Simulation summary

According to r²SCAN+rVV10, ferroelectric orthorhombic (Pca2_1) Hf0.5Zr0.5O2(111) sandwiched between short-circuited Pt(111) electrodes (6 cation planes thick, ordered alloy, fcc Pt strained to fit the film, abrupt single-domain model, polarization counted from cubic fluorite, with 1/2 H added for each outermost cation at its top interface, polarized away from the top interface) (remark: not checked against measurements; an electrode reconstructed in the reference capacitor; includes any change in the interface's reconstruction) has an interface hydrogenation energy with respect to the stoichiometric interface and H2 at 0 K, with no corrections applied of -0.15 eV per H added.